Al2O3 with a crystalline Sc metal gate by r²SCAN with HSE06 band edges (remark: a learned potential made the glass; doubtful) -> hole barrier 4.958 eV
AlN/Al0.75Ga0.25N interface, (0001) orientation, at the in-plane lattice constant of GaN by HSE06 + spin-orbit coupling -> electron barrier from the first layer into the second -0.446 eV, computed first layer's gap 5.080 eV, computed second layer's gap 4.544 eV
ScGa2 contact on Si(111) by r²SCAN -> interface energy 0.30 J/m²
In0.125Al0.25Ga0.625As0.5625Sb0.4375/In0.5625Al0.4375As interface, (001) orientation, at the in-plane lattice constant of In0.5625Al0.4375As by HSE06 + spin-orbit coupling -> electron barrier from the first layer into the second -0.182 eV, hole barrier from the first layer into the second 0.505 eV, computed first layer's gap 0.963 eV, computed second layer's gap 1.286 eV
PO2.14N0.24 on a 4H-SiC substrate by r²SCAN with hybrid band edges (remark: a learned potential made the glass; this method failed a lab check: barrier for electrons) -> electron barrier 4.286 eV
Cr(110) on Mg2SiO4(100) (olivine structure) by r²SCAN+rVV10 with HSE06 band edges -> electron barrier 2.42 eV
Cmcm TiSi2(010) on I4/mmm Ca4As2O(001) by r²SCAN+rVV10 (remark: this method failed a lab check: work of separation) -> work of separation 1.14 J/m²
Mo5Si3(110) [I4/mcm]/CdS(110) [F-43m] interface by r²SCAN+rVV10 with HSE06 band edges (remark: this method failed a lab check: a barrier's change between two metals on one substrate) -> electron barrier 0.21 eV, hole barrier 1.90 eV
Al2O3 with a Ru3Hf metal gate by r²SCAN (remark: a learned potential made the glass) -> work function of the parted electrode 3.997 eV, unrelaxed work of separation 2.412 J/m²
In0.8125Ga0.1875P/In0.6875Al0.3125As0.375P0.625 on InP(001) by HSE06 + spin-orbit coupling -> electron barrier from the first layer into the second 0.185 eV, hole barrier from the first layer into the second 0.001 eV, computed first layer's gap 1.368 eV, computed second layer's gap 1.554 eV
AuCu3 contact on c-BN(001) by r²SCAN with HSE06 band edges (remark: this method failed its lab check) -> electron barrier 3.47 eV, hole barrier 2.31 eV
La0.5Y0.5ScO3/Na0.5Ag0.5NbO3 interface, (001) orientation, at the in-plane lattice constant of Na0.5Ag0.5NbO3 by a dielectric-dependent hybrid + spin-orbit coupling (remark: this method failed a lab check: barrier for electrons) -> electron barrier from the first layer into the second -3.272 eV